Task: estimate the LDA result for a (001) thin film of TaC (about 9 Å thick, with titanium in place of the outermost tantalum).
Answer: density of states within about 0.2 eV of the Fermi level 0.271 states/eV per atom

Q: What does r²SCAN give for a (0001) thin film of Ni (about 12 Å thick, with cobalt in place of the outermost nickel)?
A: The density of states within about 0.2 eV of the Fermi level is 1.255 states/eV per atom, the spin polarisation near the Fermi level is -77.56 % and the largest spin moment on one atom is 1.973 μB.

Task: estimate the PBEsol result for EuGe2-type CaSi2.
Answer: density of states within about 0.2 eV of the Fermi level 0.203 states/eV per atom and mean Fermi velocity 6.585 10⁵ m/s

Task: estimate the LDA result for the (11-20) facet of HfNbCN in R3m, rhombohedral (thickness t = 4.7 Å) (remark: doubtful).
Answer: density of states within about 0.2 eV of the Fermi level 0.437 states/eV per atom

Q: What does rVV10 give for the (111) facet of fluorite-type CoSi2 in Fm-3m, cubic (thickness t = 9.3 Å)?
A: The density of states within about 0.2 eV of the Fermi level is 0.712 states/eV per atom.

Q: What does r²SCAN give for the (11-20) surface of HfZrN2 in P-6m2 (9.5 Å film)?
A: The density of states within about 0.2 eV of the Fermi level is 0.458 states/eV per atom.

Q: What does LDA give for NiZrP2 in P4/nmm, tetragonal?
A: The density of states within about 0.2 eV of the Fermi level is 0.419 states/eV per atom.

Task: estimate the PBEsol result for InGaPSb in P3m1, trigonal.
Answer: density of states within about 0.2 eV of the Fermi level 0.176 states/eV per atom

Task: estimate the revPBE result for RhNiAl2 in P4/mmm, tetragonal.
Answer: density of states within about 0.2 eV of the Fermi level 0.442 states/eV per atom and mean Fermi velocity 4.447 10⁵ m/s

Q: What does r²SCAN+rVV10 give for a (10-10) thin film of CrTe (about 10 Å thick, with selenium in place of the outermost tellurium)?
A: The density of states within about 0.2 eV of the Fermi level is 0.329 states/eV per atom, the spin polarisation near the Fermi level is 92.68 % and the largest spin moment on one atom is 3.941 μB.

Task: estimate the AM05 result for the (110) facet of β-NiAl (thickness t = 12.1 Å).
Answer: density of states within about 0.2 eV of the Fermi level 0.476 states/eV per atom

Q: What does PBE give for a (110) thin film of PtAu (roughly 12 Å in thickness, a {100} face of the cubic parent, outermost gold substituted with mercury) (remark: doubtful)?
A: The density of states within about 0.2 eV of the Fermi level is 0.838 states/eV per atom.

Task: estimate the vdW-DF2 result for a (10-10) thin film of Sr (about 7 Å thick, with calcium in place of the outermost strontium) (remark: doubtful).
Answer: density of states within about 0.2 eV of the Fermi level 0.783 states/eV per atom

Task: estimate the PBEsol result for the (100) surface of PtPdGeSi in Pmn21 (7.2 Å film).
Answer: density of states within about 0.2 eV of the Fermi level 0.393 states/eV per atom

Task: estimate the MS2 result for the (110) surface of CuSn4 in Ccce (8.3 Å film).
Answer: density of states within about 0.2 eV of the Fermi level 0.390 states/eV per atom

Q: What does r²SCAN give for the (100) facet of Sc2Ni2Sn in P4/mbm, tetragonal (thickness t = 3.6 Å)?
A: The density of states within about 0.2 eV of the Fermi level is 0.694 states/eV per atom.

Q: What does PBEsol give for RhCo in R-3m, rhombohedral?
A: The density of states within about 0.2 eV of the Fermi level is 1.521 states/eV per atom, the mean Fermi velocity is 3.618 10⁵ m/s, the spin polarisation near the Fermi level is -15.92 % and the largest spin moment on one atom is 1.713 μB.

Q: What does LDA give for NiSi2 in Fm-3m, cubic?
A: The density of states within about 0.2 eV of the Fermi level is 0.295 states/eV per atom and the mean Fermi velocity is 6.769 10⁵ m/s.

Task: estimate the r²SCAN+rVV10 result for SnGe3 in R3m, rhombohedral.
Answer: density of states within about 0.2 eV of the Fermi level 0.037 states/eV per atom

Task: estimate the PBE result for the (001) facet of Ni2Cu3 in C2/m, monoclinic (thickness t = 8.0 Å) (remark: doubtful).
Answer: density of states within about 0.2 eV of the Fermi level 1.069 states/eV per atom

Task: estimate the PBE result for the (010) surface of PtNiGe2 in Pmc21 (6.1 Å film).
Answer: density of states within about 0.2 eV of the Fermi level 0.620 states/eV per atom

Q: What does PBEsol give for the (010) facet of CoFe in P2_1/m, monoclinic (thickness t = 4.0 Å)?
A: The density of states within about 0.2 eV of the Fermi level is 0.954 states/eV per atom, the spin polarisation near the Fermi level is -68.03 % and the largest spin moment on one atom is 2.833 μB.

Q: What does LDA give for the (110) surface of WCoCuAl in P4mm (7.9 Å film)?
A: The density of states within about 0.2 eV of the Fermi level is 0.875 states/eV per atom, the spin polarisation near the Fermi level is -13.79 % and the largest spin moment on one atom is 0.393 μB.

Task: estimate the PBE result for a (100) thin film of Sn (about 12 Å thick, with antimony in place of the outermost tin) (remark: doubtful: the k-mesh, or the interpolation on it, may be too coarse).
Answer: density of states within about 0.2 eV of the Fermi level 0.503 states/eV per atom

Task: estimate the LDA result for HfTaSe4 in C2/m, monoclinic.
Answer: density of states within about 0.2 eV of the Fermi level 0.328 states/eV per atom

Q: What does AM05 give for CoPt2Ni in Pmmm?
A: The density of states within about 0.2 eV of the Fermi level is 1.206 states/eV per atom, the mean Fermi velocity is 3.062 10⁵ m/s, the spin polarisation near the Fermi level is -55.45 % and the largest spin moment on one atom is 1.957 μB.

Q: What does PBE give for a (0001) thin film of In (film thickness ~14 Å)?
A: The density of states within about 0.2 eV of the Fermi level is 0.496 states/eV per atom.

Task: estimate the PBEsol result for the (010) facet of GeSi2C2Sn in Cm, monoclinic (thickness t = 5.1 Å).
Answer: density of states within about 0.2 eV of the Fermi level 0.404 states/eV per atom

Q: What does SCC-DFTB (tight binding) give for the (11-20) surface of Ag in R-3m (8.6 Å film)?
A: The density of states within about 0.2 eV of the Fermi level is 0.346 states/eV per atom.

Task: estimate the r²SCAN result for an ultrathin sheet of 3R-Nb2CS2 (3-layer stack).
Answer: density of states within about 0.2 eV of the Fermi level 0.308 states/eV per atom

Q: What does RPBE give for the (110) surface of PdNiAu2 in P4/mmm (4.1 Å film)?
A: The density of states within about 0.2 eV of the Fermi level is 1.342 states/eV per atom, the spin polarisation near the Fermi level is -74.43 % and the largest spin moment on one atom is 0.797 μB.

Task: estimate the LDA result for the (0001) facet of dhcp Al (thickness t = 11.8 Å) (remark: doubtful).
Answer: density of states within about 0.2 eV of the Fermi level 0.468 states/eV per atom